Calculated properties

[r²SCAN] tetragonal scheelite VBiO₄, substitutional Zn impurity at the Bi site (Zn(Bi)), dopant: Zn, 25% (remark: doubtful: the cells may differ in a second way, such as a distortion that only some of them made, so their differences needn't come from the stated change): average of the 8 shortest interatomic distances from the doping site = 2.385 Å